Computed values

formula  space group  case  theory  remark  result
cubic Rh  Fm-3m  substrate-free layer, 1.21 nm thick, parallel to the (110) plane, 9 atomic layers, with 9.8 Cl atoms/nm² adsorbed in an ordered layer on the top face, 300 K, current along [1-10]  r2SCAN  not checked against measurements; magnetic here, unlike the bulk, perhaps spuriously; functionals differ widely on its moments; the adsorbed atoms are so close that they probably repel and overlap  Sharvin conductance per unit width with EF shifted by -0.2 eV 24.7 G₀/nm; Sharvin conductance per unit width with EF shifted by -0.1 eV 24.1 G₀/nm; Sharvin conductance per unit width with EF shifted by +0.1 eV 24.7 G₀/nm; Sharvin conductance per unit width with EF shifted by +0.2 eV 25.3 G₀/nm
cubic Mo  Im-3m  substrate-free layer, 2.9 nm thick, parallel to the (110) plane, 13 atomic layers, 300 K, current along [1-1-1]  PBEsol + non-self-consistent spin-orbit coupling on rescaled r2SCAN geometries  not checked against measurements  width-normalized ballistic conductance 48.7 G₀/nm; ballistic conductance normalised to cross-sectional area 1.31 ×10¹⁵ S/m²; ballistic conductance per unit area relative to bulk 1.03; σ/σ_bulk (same constant τ) 0.892
NiAl  Pm-3m  free-standing 0.61 nm thick (110) film, 3 atomic layers, 300 K, current along [1-10]  PBEsol on rescaled r2SCAN geometries  not checked against measurements  width-normalized ballistic conductance 6.92 G₀/nm; ballistic conductance normalised to cross-sectional area 0.882 ×10¹⁵ S/m²; ballistic conductance per unit area relative to bulk 0.856; σ/σ_bulk (same constant τ) 0.812
cubic Cu  Fm-3m  substrate-free layer, 0.76 nm thick, parallel to the (110) plane, 6 atomic layers, with 5.5 O atoms/nm² adsorbed in an ordered layer on the top face, 300 K, current along [1-10]  r2SCAN  not checked against measurements  width-normalized ballistic conductance 7.32 G₀/nm; ballistic conductance normalised to cross-sectional area 0.747 ×10¹⁵ S/m²; ballistic conductance per unit area relative to bulk 0.636; σ/σ_bulk (same constant τ) 0.366; ballistic conductance ratio G/G_clean (same crystallographic direction) 0.562
Ir  Fm-3m  free-standing 1.78 nm thick (111) film, 8 atomic layers, with 7.8 F atoms/nm² adsorbed in an ordered layer on the top face, 300 K, current along [10-1]  RPBE on rescaled r2SCAN geometries  not checked against measurements  Sharvin conductance per unit width with EF shifted by -0.2 eV 34.6 G₀/nm; Sharvin conductance per unit width with EF shifted by -0.1 eV 33.5 G₀/nm; Sharvin conductance per unit width with EF shifted by +0.1 eV 32.4 G₀/nm; Sharvin conductance per unit width with EF shifted by +0.2 eV 32.8 G₀/nm
cubic AlRu  Pm-3m  substrate-free layer, 3.13 nm thick, parallel to the (100) plane, 21 atomic layers, both faces Al-terminated, 300 K, current along [010]  PBEsol + non-self-consistent spin-orbit coupling on rescaled r2SCAN geometries  not checked against measurements  width-normalized ballistic conductance 44.6 G₀/nm; ballistic conductance normalised to cross-sectional area 1.11 ×10¹⁵ S/m²; ballistic conductance per unit area relative to bulk 0.875; σ/σ_bulk (same constant τ) 0.826
MoP  P-6m2  free-standing 1.11 nm thick (0001) film, 7 atomic layers, both faces Mo-terminated, with 5.5 H atoms/nm² adsorbed in an ordered layer on the top face, 300 K, current along [1-100]  PBEsol + non-self-consistent spin-orbit coupling on rescaled r2SCAN geometries  not checked against measurements  width-normalized ballistic conductance 9.07 G₀/nm; ballistic conductance normalised to cross-sectional area 0.635 ×10¹⁵ S/m²; ballistic conductance per unit area relative to bulk 1.03; σ/σ_bulk (same constant τ) 0.467; ballistic conductance ratio G/G_clean (same crystallographic direction) 0.927
cubic AlIr  Pm-3m  substrate-free layer, 1.06 nm thick, parallel to the (110) plane, 5 atomic layers, with 7.9 H atoms/nm² adsorbed in an ordered layer on the top face, 300 K, current along [1-10]  PBEsol on rescaled r2SCAN geometries  not checked against measurements  width-normalized ballistic conductance 5.80 G₀/nm; ballistic conductance normalised to cross-sectional area 0.425 ×10¹⁵ S/m²; ballistic conductance per unit area relative to bulk 1.32; σ/σ_bulk (same constant τ) 1.34; ballistic conductance ratio G/G_clean (same crystallographic direction) 0.776
cubic ScAl3  Pm-3m  substrate-free layer, 1.18 nm thick, parallel to the (111) plane, 5 atomic layers, 300 K, current along [10-1]  PBEsol on rescaled r2SCAN geometries  not checked against measurements  width-normalized ballistic conductance 5.30 G₀/nm; ballistic conductance normalised to cross-sectional area 0.349 ×10¹⁵ S/m²; ballistic conductance per unit area relative to bulk 0.606; σ/σ_bulk (same constant τ) 0.330
W  Im-3m  free-standing 2.24 nm thick (110) film, 10 atomic layers, 300 K, current along [1-1-1]  PBEsol + non-self-consistent spin-orbit coupling on rescaled r2SCAN geometries  not checked against measurements  Sharvin conductance per unit width with EF shifted by -0.2 eV 26.6 G₀/nm; Sharvin conductance per unit width with EF shifted by -0.1 eV 26.8 G₀/nm; Sharvin conductance per unit width with EF shifted by +0.1 eV 29.2 G₀/nm; Sharvin conductance per unit width with EF shifted by +0.2 eV 31.4 G₀/nm
cubic CoSi2  Fm-3m  substrate-free layer, 1.84 nm thick, parallel to the (111) plane, 18 atomic layers, both faces Si-terminated and cut 0.77 Å above the next Co layer, with 8.2 H atoms/nm² adsorbed in an ordered layer on the top face, 300 K, current along [1-21]  RPBE on rescaled r2SCAN geometries  not checked against measurements  width-normalized ballistic conductance 16.1 G₀/nm; ballistic conductance normalised to cross-sectional area 0.667 ×10¹⁵ S/m²; ballistic conductance per unit area relative to bulk 0.836; σ/σ_bulk (same constant τ) 0.675; ballistic conductance ratio G/G_clean (same crystallographic direction) 0.839
hexagonal Ru  P6_3/mmc  substrate-free layer, 1.49 nm thick, parallel to the (0001) plane, 7 atomic layers, 300 K, current along [11-20]  PBEsol + non-self-consistent spin-orbit coupling on rescaled r2SCAN geometries  not checked against measurements  width-normalized ballistic conductance 30.9 G₀/nm; ballistic conductance normalised to cross-sectional area 1.61 ×10¹⁵ S/m²; ballistic conductance per unit area relative to bulk 1.11; σ/σ_bulk (same constant τ) 0.915